Formula; Theory; Remark; Result
Al(CH3)ClI* on Al-terminated Al3Ta(110); rev-vdW-DF2; -; "change in zero-point vibrational energy (ZPVE) upon adsorption 0 eV; net atoms-in-molecules (AIM) charge of the adsorbate -0.85 e; adsorbate-induced work function change, one adsorbate per 1.4 nm² 0.34 eV; highest unscaled harmonic adsorbate frequency ω_max 3002 cm^-1"
RuO3/Ru(10-15); rev-vdW-DF2; -; "change in zero-point vibrational energy (ZPVE) upon adsorption 0.03 eV; net atoms-in-molecules (AIM) charge of the adsorbate -1.53 e; adsorbate-induced work function change, one adsorbate per 1.35 nm² 0.35 eV; highest unscaled harmonic adsorbate frequency ω_max 597 cm^-1"
NO adsorbed on Si-terminated ZrSi2(021) (axes c < a < b); rev-vdW-DF2; the surface itself rearranges; "change in zero-point vibrational energy (ZPVE) upon adsorption 0.04 eV; net atoms-in-molecules (AIM) charge of the adsorbate -2.16 e; adsorbate-induced work function change, one adsorbate per 0.92 nm² -0.14 eV; highest unscaled harmonic adsorbate frequency ω_max 633 cm^-1"
cyclo[C(CH2CH3)(SiCl3)CHCHCHCH] adsorbed on Ni/Si-terminated NiSi(010) (axes b < a < c); rev-vdW-DF2; -; "change in zero-point vibrational energy (ZPVE) upon adsorption 0.01 eV; net atoms-in-molecules (AIM) charge of the adsorbate -1.27 e; adsorbate-induced work function change, one adsorbate per 1.73 nm² -0.10 eV; highest unscaled harmonic adsorbate frequency ω_max 3087 cm^-1"
SiH3I on the Si-terminated C49-TiSi2(021) surface (a < c < b); rev-vdW-DF2; some starts fell apart, so it may be short-lived; "change in zero-point vibrational energy (ZPVE) upon adsorption 0.01 eV; net atoms-in-molecules (AIM) charge of the adsorbate -0.16 e; adsorbate-induced work function change, one adsorbate per 1.36 nm² 0.01 eV; highest unscaled harmonic adsorbate frequency ω_max 2149 cm^-1"
Al(C2H5)2F adsorbed on Al-terminated γ-TiAl(110); rev-vdW-DF2; -; "change in zero-point vibrational energy (ZPVE) upon adsorption 0 eV; net atoms-in-molecules (AIM) charge of the adsorbate -0.94 e; adsorbate-induced work function change, one adsorbate per 1.37 nm² -0.06 eV; highest unscaled harmonic adsorbate frequency ω_max 2999 cm^-1"
SiCl3I adsorbed on Si-terminated hexagonal MoSi2(10-11); rev-vdW-DF2; -; "change in zero-point vibrational energy (ZPVE) upon adsorption 0.02 eV; net atoms-in-molecules (AIM) charge of the adsorbate -0.01 e; adsorbate-induced work function change, one adsorbate per 1.07 nm² -0.18 eV; highest unscaled harmonic adsorbate frequency ω_max 581 cm^-1"
Rh(111) with adsorbed cyclo-C(CHCH3)CHCHCHCH; rev-vdW-DF2; -; "change in zero-point vibrational energy (ZPVE) upon adsorption 0 eV; net atoms-in-molecules (AIM) charge of the adsorbate -0.17 e; adsorbate-induced work function change, one adsorbate per 1.01 nm² -1.07 eV; highest unscaled harmonic adsorbate frequency ω_max 3096 cm^-1"